Computed values

r2SCAN+rVV10 run on HfO2:Sn (37.5 cat%) in the monoclinic P21/c phase, fully relaxed Hf20Sn12O64 supercell, one special quasi-random structure (remark: the monoclinic phase is strongly distorted) finished: mean Bader charge on Sn atoms = 2.60 e, mean Bader charge on Hf atoms = 2.74 e, mean Bader charge on O atoms = -1.34 e
r2SCAN+rVV10 run on ZrO2, tetragonal, S.G. P42/nmc, 25% of cation sites occupied by Sn, fully relaxed Zr24Sn8O64 supercell, one special quasi-random structure (remark: the tetragonal cell is distorted, and is tetragonal only on average) finished: mean Bader charge on Sn atoms = 2.59 e, mean Bader charge on Zr atoms = 2.70 e, mean Bader charge on O atoms = -1.34 e
r2SCAN+rVV10 run on tin-doped o-HfO2 (Pbcn), dopant content 6.25% of cation sites, fully relaxed Hf30Sn2O64 supercell, one special quasi-random structure finished: mean Bader charge on Sn atoms = 2.62 e, mean Bader charge on Hf atoms = 2.74 e, mean Bader charge on O atoms = -1.37 e
r2SCAN+rVV10 run on Hf0.5Zr0.5O2:Sn (12.5 cat%) in the monoclinic P21/c phase, fully relaxed Hf14Zr14Sn4O64 supercell, one special quasi-random structure finished: mean Bader charge on Sn atoms = 2.61 e, mean Bader charge on Hf atoms = 2.72 e, mean Bader charge on Zr atoms = 2.69 e, mean Bader charge on O atoms = -1.35 e
r2SCAN+rVV10 run on Sn-doped polar orthorhombic (Pca2_1) Hf0.5Zr0.5O2 with Sn on 6.25% of the cation sites and uncompensated vacancies on 3.12% of the O sites, fully relaxed Hf15Zr15Sn2O62 supercell, one special quasi-random structure finished: mean Bader charge on Sn atoms = 1.45 e, mean Bader charge on Hf atoms = 2.72 e, mean Bader charge on Zr atoms = 2.68 e, mean Bader charge on O atoms = -1.35 e
r2SCAN+rVV10 run on tin-doped o-HfO2 (Pbcn), dopant content 12.5% of cation sites, fully relaxed Hf28Sn4O64 supercell, one special quasi-random structure finished: mean Bader charge on Sn atoms = 2.62 e, mean Bader charge on Hf atoms = 2.74 e, mean Bader charge on O atoms = -1.36 e
r2SCAN+rVV10 run on Sn-doped polar orthorhombic (Pca2_1) ZrO2 with Sn on 3.12% of the cation sites and uncompensated vacancies on 1.56% of the O sites, fully relaxed Zr31SnO63 supercell, one special quasi-random structure finished: mean Bader charge on Sn atoms = 1.47 e, mean Bader charge on Zr atoms = 2.69 e, mean Bader charge on O atoms = -1.35 e
r2SCAN+rVV10 run on antipolar Pbca Hf0.5Zr0.5O2 with a cation-site Sn fraction of 6.25% and an uncompensated O-site vacancy fraction of 1.56%, fully relaxed Hf15Zr15Sn2O63 supercell, one special quasi-random structure finished: mean Bader charge on Sn atoms = 2.04 e, mean Bader charge on Hf atoms = 2.73 e, mean Bader charge on Zr atoms = 2.69 e, mean Bader charge on O atoms = -1.35 e